DFT-PBEsol run on Fe3O4 (space group Cmcm), at 5 GPa (remark: not the ground state) finished: net magnetization = 1.27 Bohr magnetons per atom; vs measured: Fe3O4 (Fd-3m) at ambient pressure: saturation moment per atom 0.586 μB (approximate)
MACE-MPA-0 (machine-learned potential) run on tetragonal GeTi4C4Sn (space group I-4) finished: G_VRH = 11.20 GPa, Hill-averaged Young's modulus = 32.48 GPa, elastic constant C11 = 130.7 GPa, elastic constant C12 = 90.37 GPa, elastic constant C13 = 100.7 GPa, elastic constant C33 = 131.2 GPa
TASK run on orthorhombic YBa4SbS8 (space group Cmmm) (remark: doubtful) finished: electron band mass = 0.67 m_e
DFT-PBEsol run on tetragonal BiPbSe2F (space group P4/nmm) (remark: without LO-TO splitting) finished: highest Γ-point phonon frequency = 280 cm-1